Calculated properties

BaBi2Hf [R-3m] / r2SCAN+rVV10 / absorption cross section per unit volume of a small sphere in water from 400 to 700 nm: 15 μm²/μm³ / absorption cross section per unit volume of a small sphere in water from 700 to 1350 nm: 5.5 μm²/μm³
C2Mn6N [P-31m] / r²SCAN / bulk modulus: 176 GPa
C3CdN3RbS3 [P21/c] / HSE06 / calculated smallest direct band-gap energy E_g,dir: 4.48 eV / calculated E_g^SOC: 4.48 eV
LaO6TiV [P3] / r²SCAN / minimum vanadium–oxygen bond distance d_min: 1.75 Å / minimum titanium–oxygen bond distance d_min: 1.84 Å / minimum lanthanum–oxygen bond distance d_min: 2.39 Å
EuCuO2 [R-3m] / r2SCAN+U / lightness in the CIE L*a*b* color space: 39 / a* value: 2 / CIELAB b*: -9 / C* value in CIELAB color space: 9
Ag3La2Ni [Pmm2] / r²SCAN / ε_2^inter(0.5 eV): 54 / ε_2^inter(0.75 eV): 48 / ε_2^inter(1 eV): 37 / ε_2^inter(1.25 eV): 29 / ε_2^inter(1.5 eV): 21 / ε_2^inter(2 eV): 12
Ba6Mn2Na2O17Ru2 [P63/mmc] / r2SCAN+U / ratio of bulk to shear moduli (K/G): 1.97 / longitudinal elastic wave velocity (v_l): 4.92 km/s / transverse sound velocity: 2.71 km/s / mean sound velocity v_m: 3.02 km/s / Debye temperature θ_D: 364 K / glass limit of κ_lat: 0.94 W/m-K
C8H15Cl3N2O4 [P21] / r2SCAN+rVV10 shifted to the HSE06 gap / optical absorption edge at 1 μm⁻¹ (direct transitions only): 5.94 eV / calculated absorption onset relative to the band gap: 0.05 eV / optical absorption edge at 10 μm⁻¹ (direct transitions only): 6.47 eV / direct absorption coefficient at 589 nm: 0.00 per μm / limiting efficiency of a 0.5-micrometre-thick solar cell based on the direct absorption spectrum: 0.0 %
PrCo3Ga2 [P6/mmm] / r²SCAN (remark: 4f levels left out) / calculated band gap: 0.0 eV
PdTeY2 [Cmcm] / r2SCAN+rVV10 / average volume per atom: 26 A^3/atom
AsEuIn [P4/nmm] / r2SCAN+rVV10 / magnetic moment per atom: 0.0 μB per atom
CuN4Na2O12 [P21/c] / r²SCAN / elastic stiffness constant C11: 34.7 GPa / elastic stiffness constant C12: 16.2 GPa / elastic stiffness constant C13: 12.3 GPa / elastic stiffness constant C22: 42.9 GPa / elastic stiffness constant C23: 20.6 GPa / elastic stiffness constant C33: 46.5 GPa
La2NiY [Cmcm] / r²SCAN / formation energy: -0.1 eV atom⁻¹
BiPd4Se [Imma] / r²SCAN / absorption cross section per unit volume of a small sphere in water from 400 to 700 nm: 17 μm²/μm³ / absorption cross section per unit volume of a small sphere in water from 700 to 1350 nm: 5.4 μm²/μm³
Fe2I8KRb [C2/m] / r2SCAN+U+rVV10 / minimum iron–iodine bond distance d_min: 2.54 Å / minimum potassium–iodine bond distance d_min: 3.52 Å / minimum rubidium–iodine bond distance d_min: 3.66 Å
Eu5FO12Si3 [P-1] / r²SCAN / calculated width of the forbidden gap in the insulating spin sub-band: 5.84 eV